Computed values

formula, space group, method, net magnetization [μB per atom]
SrSn3S4, R3m, r2SCAN, 0.00
CsTlO(CO3), "P-6, hexagonal", r2SCAN, 0.00
CaVO2F3, "Cc, monoclinic", r2SCAN, 0.00
Cd3In, Pm-3m, r2SCAN, 0.00